DFT results

We ran r2SCAN on FeCo2Rh (I4/mmm) (remark: doubtful: it includes the strain energy of another functional's geometry) and found that its total energy with respect to the I-4m2 structure is 1.18 meV per atom.

We ran MS-PBEl on intermetallic Ir2PtNi (No. 25) (remark: doubtful: it includes the strain energy of another functional's geometry) and found that its total energy with respect to the I-4m2 structure is -7.96 meV per atom.